DFT results

crystal; space group; case; method; remark; result
Janus PtSSe; P3m1; sheet, 1 layer; GGA-PBEsol; -; theoretical bandgap energy 1.51 eV
Sr2N; R-3m; (11-20) surface, 7.6 Å film; r²SCAN+D3(BJ); -; theoretical bandgap energy 0.17 eV
NiSbSe; P213; neutral Se-on-Ni antisite, 24-atom cell, from the pure elements; GGA-PBE; doubtful: it includes the strain energy of another functional's geometry; energy of formation 2.48 eV
BiSbTe₃; R3m, No. 160; 2D slab, 1 layer; LDA; -; CBM depth below vacuum 4.50 eV
ScGa₂AlO₆; R3, No. 146; -; B3LYP; -; "theoretical largest gap near EF 6.177 eV; theoretical electronic gap between occupied and empty levels 6.177 eV"
In₄Al₃GaSe₁₂; R3, No. 146; neutral Ga antisite on the In site (site 2 of 4), 40-atom cell, from the pure elements; GGA-PBE; -; energy of formation 0.17 eV
ScGaO₃; R32, No. 155; -; GGA-PBEsol; -; cell volume per atom 10.8 Å3/atom
orthorhombic CaH₂; -; -; HSEsol; -; "theoretical largest gap near EF 3.972 eV; theoretical electronic gap between occupied and empty levels 3.972 eV"